With r²SCAN-D4//ωB97X-D3(BJ), we obtain for the gas-phase ion-pair formation e⁻ + InMe(vinyl) → In(vinyl)⁺ + CH3⁻ + e⁻ (remark: not checked against measurements) a thermochemical threshold energy at 0 K of 8.52 eV.
Calculations on the gas-phase ion-pair formation e⁻ + CuCl(vtms) → CuCl⁻ + SiMe3(vinyl)⁺ + e⁻ (vtms: vinyltrimethylsilane) with PBE0-D3(BJ)//ωB97X-D3(BJ) (remark: not checked against measurements) yield a thermochemical threshold energy at 0 K of 9.39 eV.
With ωB97M-V//ωB97X-D3(BJ), we obtain for the gas-phase dissociative ionization e⁻ + HiPr-amd → (CH3)2CHNHC(CH3)NC(CH3)2⁺ + H + 2 e⁻ (parent molecule: N,N'-diisopropylacetamidine) a thermochemical threshold energy at 0 K of 8.44 eV.
Calculations on the gas-phase ion-pair formation e⁻ + W(NtBu)2 → W(NtBu)⁻ + NtBu⁺ (rearranged) + e⁻ with r²SCAN-D4//ωB97X-D3(BJ) (remark: not checked against measurements) yield a thermochemical threshold energy at 0 K of 10.71 eV.
Calculations on the gas-phase dissociative electron attachment e⁻ + POCl → PO⁻ + Cl with CCSD(T)//ωB97X-D3(BJ) (remark: not checked against measurements) yield a thermochemical threshold energy at 0 K of 2.63 eV.
With CCSD(T)//ωB97X-D3(BJ), we obtain for the reaction WOS(g) + e⁻ → WO⁺(g) + S⁻(g) + e⁻ (remark: not checked against measurements; some of this molecule's thresholds have a large triples correction; a ground state's spin is unsure) a thermochemical threshold energy at 0 K of 10.63 eV.
Calculations on the gas-phase dissociative ionization e⁻ + Mo(SiMe3)F5 → Mo(SiMe3)F4 + F⁺ + 2 e⁻ with B2GP-PLYP-D3(BJ)//ωB97X-D3(BJ) (remark: not checked against measurements; the neutral has a lower form) yield a thermochemical threshold energy at 0 K of 20.98 eV.
Calculations on the gas-phase ion-pair formation e⁻ + ZrF4(NHMe2) → ZrF3(NHMe2)⁺ + F⁻ + e⁻ with ωB97M-V//ωB97X-D3(BJ) (remark: not checked against measurements) yield a thermochemical threshold energy at 0 K of 9.10 eV.
With CCSD(T)//ωB97X-D3(BJ), we obtain for F-atom loss on electron ionization of gaseous AlF(OH) (products: Al(OH)⁺ + F + 2 e⁻) (remark: not checked against measurements) a thermochemical threshold energy at 0 K of 13.60 eV.
With B2GP-PLYP-D3(BJ)//ωB97X-D3(BJ), we obtain for the gas-phase dissociative electron attachment e⁻ + Si(tBu)F3 → Si(tBu)F2 + F⁻ (remark: not checked against measurements) a thermochemical threshold energy at 0 K of 3.59 eV.
With B2GP-PLYP-D3(BJ)//ωB97X-D3(BJ), we obtain for the gas-phase dissociative ionization e⁻ + i-C3F7CN → CF3CF(CF2)CN + F⁺ + 2 e⁻ (parent molecule: heptafluoroisobutyronitrile) (remark: this method's mean absolute error is over its lab check's limit) a thermochemical threshold energy at 0 K of 22.54 eV.
With r²SCAN-D4//ωB97X-D3(BJ), we obtain for the gas-phase dissociative ionization e⁻ + ZnEt(SiMe3) → Zn(SiMe3)⁺ + C2H5 + 2 e⁻ (remark: not checked against measurements) a thermochemical threshold energy at 0 K of 8.51 eV.